Simulation summary

Q: What does r2SCAN give for RaAlF5 in P212121?
A: The total magnetic moment per atom is 0.00 μ_B/atom.